Calculated properties

r2SCAN+U+rVV10 gives NiI3 [R-3] a Ni–I nearest-neighbor distance of 2.70 angstrom.
r2SCAN+rVV10 gives Cs6CdCl8 [Fm-3m] a Cd–Cl nearest-neighbor distance of 2.68 angstrom and a Cs–Cl nearest-neighbor distance of 3.39 angstrom.
r2SCAN meta-GGA predicts that YPd3Au4 [Immm] has a nearest-neighbour Au–Au distance of 2.85 angstrom, a Pd–Au nearest-neighbor distance of 2.88 angstrom and an Y–Pd nearest-neighbor distance of 2.88 angstrom.
r2SCAN+U predicts that Na2LiPuCl6 [R3] has a Li–Cl nearest-neighbor distance of 2.57 angstrom, a Pu–Cl nearest-neighbor distance of 2.71 angstrom and a Na–Cl nearest-neighbor distance of 2.74 angstrom.
r2SCAN+rVV10 gives orthorhombic SiS2 [Ibam] a Si–S nearest-neighbor distance of 2.13 angstrom.
r2SCAN+rVV10 gives La4Bi2TeSe [P2/m] a La–Se nearest-neighbor distance of 3.15 angstrom, a La–Bi nearest-neighbor distance of 3.22 angstrom and a La–Te nearest-neighbor distance of 3.23 angstrom.
r2SCAN meta-GGA predicts that Ba6Sn2F [P21/c] has a Ba–F nearest-neighbor distance of 2.72 angstrom and a Ba–Sn nearest-neighbor distance of 3.53 angstrom.
r2SCAN meta-GGA predicts that NaAlTa(PO4)3 [R3c] has a P–O nearest-neighbor distance of 1.50 angstrom, an Al–O nearest-neighbor distance of 1.88 angstrom, a Ta–O nearest-neighbor distance of 1.94 angstrom and a Na–O nearest-neighbor distance of 2.35 angstrom.